According to r2SCAN+U, K₂MnSi₃O₈ (space group P1, no. 1) has a ΔEf of -2.80 eV atom⁻¹. At the r²SCAN level, PbCd₂NpO₆ (space group R3, no. 146) shows a ΔEf of -1.96 eV atom⁻¹. According to r²SCAN, TlScF₄ (space group C2/c, no. 15) has a ΔEf of -3.50 eV atom⁻¹. According to r2SCAN+rVV10, Ca4BiAsN (space group I4mm) has a ΔEf of -1.17 eV atom⁻¹. According to r²SCAN, Ca3Pd8Sb (space group R3m) has a ΔEf of -0.59 eV atom⁻¹. According to r²SCAN, Ce₃Cd₂As₆ (space group P-1, no. 2) has a ΔEf of -1.02 eV atom⁻¹. According to r2SCAN+rVV10, C₁₂H₁₄N₂O₆P₂Zn (space group P-1, no. 2) has a ΔEf of -0.58 eV atom⁻¹. According to r²SCAN, Nb₄Ir₅In (space group P4/mmm, no. 123) has a ΔEf of -0.52 eV atom⁻¹.